Compound  Space group  System  Method  Mean outward relaxation of the nearest neighbours around the defect [Å]  max. displacement of host atoms [Å]
orthorhombic Mg2SnS3  Immm  neutral tin vacancy, periodic cell with 30 atoms  DFT-r2SCAN  0.037  0.188
rhombohedral Ti4Mo2AlSn  R-3m  neutral antisite titanium on the tin sublattice, periodic cell with 32 atoms  DFT-PBE  -0.076  0.081
tetragonal ordered Hf0.5Zr0.5SiO4  I-4m2  neutral silicon vacancy (site 2 of 2), periodic cell with 36 atoms  DFT-PBE  0.076  0.102
orthorhombic ordered Ge0.25Si0.75  Amm2  neutral silicon vacancy (next to 1 Ge and 3 Si), 32-atom simulation cell, +0.75% equibiaxial strain parallel to (11-20)  DFT-PBEsol  0.393  0.707
trigonal ordered W0.5Mo0.5S1.5Se0.5  P3m1  neutral selenium vacancy, periodic cell with 24 atoms  PBE+D3(BJ)  -0.063  0.081
cubic ordered SnAs0.75P0.25  Pm-3m  neutral antisite arsenic on the tin sublattice (next to 6 As), periodic cell with 32 atoms  DFT-PBE  -0.074  0.160
Pt2Si3  P63/mmc  neutral Pt-on-Si antisite (6-fold site), 30-atom cell  DFT-PBEsol  0.098  0.101
monoclinic Ge2SiN4  Pm  neutral nitrogen vacancy (site 6 of 8), periodic cell with 28 atoms  DFT-PBEsol  -0.101  0.120
cubic ordered Hf0.75Ti0.25N  Pm-3m  neutral nitrogen vacancy (next to 4 Hf and 2 Ti), periodic cell with 32 atoms  DFT-PBE  0.029  0.030
CrOBr  Pmmn  neutral Br vacancy, 24-atom cell  rev-vdW-DF2  0.014  0.130
orthorhombic ordered In0.5Al0.5As  Ima2  neutral aluminum vacancy (site 2 of 2), periodic cell with 32 atoms  DFT-PBE  -0.182  0.457
wurtzite ZnS  P63mc  neutral Zn vacancy, 36-atom cell  DFT-PBEsol  -0.081  0.103
Mg4P2Se  P4/mmm  neutral Mg vacancy (next to 2 P and 2 Se), 28-atom cell  DFT-PBE  0.114  0.151
rhombohedral copper aluminum ditelluride  R-3m  neutral antisite copper on the aluminum sublattice, periodic cell with 28 atoms  DFT-PBEsol  -0.053  0.075
hexagonal molybdenum mononitride  P63/mmc  neutral molybdenum vacancy (site 1 of 2), periodic cell with 32 atoms  DFT-PBE  0.037  0.180
trigonal Ta6CN2  P312  neutral tantalum vacancy, periodic cell with 27 atoms  DFT-PBEsol  0.013  0.155
tetragonal Au2InSn2Sb  P-4m2  neutral antimony vacancy, periodic cell with 24 atoms  DFT-PBEsol  0.022  0.192
tetragonal RuCuAl4  P4/mmm  neutral antisite copper on the ruthenium sublattice, periodic cell with 24 atoms  DFT-PBEsol  -0.006  0.032
TaWS4  P-6m2  neutral S vacancy (next to 3 Ta), 24-atom cell  PBE+D3(BJ)  0.141  0.299
monoclinic barium titanate  Pm  neutral oxygen vacancy (next to 2 Ti), 30-atom simulation cell, -1% equibiaxial strain parallel to (001)  DFT-PBEsol  0.090  0.108
monoclinic zinc metavanadate  C2  neutral zinc vacancy, periodic cell with 36 atoms  DFT-PBEsol  0.162  0.586
tetragonal Pb3Si2C  I-4m2  neutral silicon vacancy, periodic cell with 30 atoms  DFT-r2SCAN  -0.348  0.424
GeSiC  P3m1  neutral Si vacancy (3-fold site), 24-atom cell  DFT-PBEsol  0.021  1.926
triclinic In2Al4NP5  P1  neutral antisite phosphorus on the aluminum sublattice (site 3 of 4), periodic cell with 24 atoms  DFT-r2SCAN  -0.046  0.131